Experiment gives unstrained La2O3 (P-3m1) a band gap of 6.0 eV (approximate). When hexagonal La2O3 (shear strain of +4.5% between the [1-100] and [11-20] directions) is calculated with DFT (PBE), the calculated band gap is 3.74 eV.